{"compound": "WSSe", "system": "point defect v_W⁰ in a sheet, 36-atom cell", "method": "PBE", "remark": "doubtful", "electron affinity [eV]": 4.76}
{"compound": "Ti₂GeSi₃", "space_group": "C2, #5", "system": "(100) face, 8.5 Å film", "method": "PBE", "DOS near E_F (about ±0.2 eV) [states/eV per atom]": 0.503}